monoclinic HfO2 (P21/c), W on Hf's site next to a vacancy of Hf, charge -3, spin 1/2, about C1 symmetry, nucleus: Hf with 7 O at 1.92 to 2.32 Å, 3.98 Å from the atom with the most spin by HSE06 → ∫(ρ↑ − ρ↓) dV over the atom's Voronoi cell 0.002 electrons, d-projected spin magnetization within the atom's PAW sphere 0.002 electrons